First-principles data

six-layer hexagonal RuBaO<sub>3</sub>; DFT (r2SCAN); unscreened intraband plasma energy 1.57 eV; unscreened plasma energy (minimum over polarisation directions) 1.23 eV; total solar absorptance of an opaque surface 72 %; light transmittance τ<sub>v</sub> of a 10 nm layer 81 %; spectral width of the hyperbolic regime 0.00 eV; average interband ε₂ between 800 and 2500 nm 11
IrSrSb (#62); DFT (r2SCAN); unscreened intraband plasma energy 3.48 eV; unscreened plasma energy (minimum over polarisation directions) 2.81 eV; energy of the lowest plasmon mode 13.56 eV; plasmonic figure of merit −ε′/ε″ at 633 nm 0.17; total solar absorptance of an opaque surface 48 %; light transmittance τ<sub>v</sub> of a 10 nm layer 48 %
IrRhNbMg (#216); DFT (r2SCAN); unscreened intraband plasma energy 3.94 eV; energy of the lowest plasmon mode 12.93 eV; total solar absorptance of an opaque surface 46 %; light transmittance τ<sub>v</sub> of a 10 nm layer 26 %; average interband ε₂ between 800 and 2500 nm 31
PdCa<sub>2</sub>SrBa (#123); DFT (r2SCAN); unscreened intraband plasma energy 2.92 eV; unscreened plasma energy (minimum over polarisation directions) 2.86 eV; energy of the lowest plasmon mode 5.24 eV; plasmonic figure of merit −ε′/ε″ at 633 nm 0.87; total solar absorptance of an opaque surface 39 %; light transmittance τ<sub>v</sub> of a 10 nm layer 53 %
CaCe3P4 (Cmmm); DFT (r2SCAN); unscreened intraband plasma energy 0.68 eV; unscreened plasma energy (minimum over polarisation directions) 0.58 eV; energy of the lowest plasmon mode 10.96 eV; total solar absorptance of an opaque surface 62 %; light transmittance τ<sub>v</sub> of a 10 nm layer 35 %; spectral width of the hyperbolic regime 0.00 eV
BiY<sub>3</sub>Se<sub>2</sub> (#164); r2SCAN+rVV10; unscreened intraband plasma energy 3.58 eV; unscreened plasma energy (minimum over polarisation directions) 2.84 eV; energy of the lowest plasmon mode 15.40 eV; total solar absorptance of an opaque surface 52 %; light transmittance τ<sub>v</sub> of a 10 nm layer 55 %; spectral width of the hyperbolic regime 0.00 eV
Fe<sub>5</sub>VHf<sub>4</sub> (#123); DFT (r2SCAN); unscreened intraband plasma energy 3.64 eV; unscreened plasma energy (minimum over polarisation directions) 2.40 eV; energy of the lowest plasmon mode 18.90 eV; total solar absorptance of an opaque surface 45 %; light transmittance τ<sub>v</sub> of a 10 nm layer 22 %; spectral width of the hyperbolic regime 0.00 eV
In<sub>2</sub>MgBaGe (#44); DFT (r2SCAN); unscreened intraband plasma energy 2.56 eV; unscreened plasma energy (minimum over polarisation directions) 2.21 eV; energy of the lowest plasmon mode 11.22 eV; total solar absorptance of an opaque surface 45 %; light transmittance τ<sub>v</sub> of a 10 nm layer 19 %; spectral width of the hyperbolic regime 0.00 eV
TiV3N4 (Pm-3m); DFT (r2SCAN); unscreened intraband plasma energy 2.46 eV; energy of the lowest plasmon mode 12.20 eV; plasmonic figure of merit −ε′/ε″ at 633 nm 0.26; total solar absorptance of an opaque surface 46 %; light transmittance τ<sub>v</sub> of a 10 nm layer 27 %; average interband ε₂ between 800 and 2500 nm 24
Zn<sub>2</sub>PtNi<sub>5</sub> (#65); DFT (r2SCAN); unscreened intraband plasma energy 5.34 eV; unscreened plasma energy (minimum over polarisation directions) 5.12 eV; plasmonic figure of merit −ε′/ε″ at 633 nm 0.48; total solar absorptance of an opaque surface 32 %; light transmittance τ<sub>v</sub> of a 10 nm layer 22 %; spectral width of the hyperbolic regime 0.00 eV
In<sub>6</sub>NiMgBa<sub>2</sub> (#166); DFT (r2SCAN); unscreened intraband plasma energy 3.21 eV; unscreened plasma energy (minimum over polarisation directions) 2.83 eV; energy of the lowest plasmon mode 10.25 eV; plasmonic figure of merit −ε′/ε″ at 633 nm 0.60; total solar absorptance of an opaque surface 37 %; light transmittance τ<sub>v</sub> of a 10 nm layer 23 %
GaNi<sub>6</sub>Ti (#123); DFT (r2SCAN); unscreened intraband plasma energy 3.11 eV; unscreened plasma energy (minimum over polarisation directions) 3.01 eV; energy of the lowest plasmon mode 13.43 eV; plasmonic figure of merit −ε′/ε″ at 633 nm 0.44; total solar absorptance of an opaque surface 35 %; light transmittance τ<sub>v</sub> of a 10 nm layer 15 %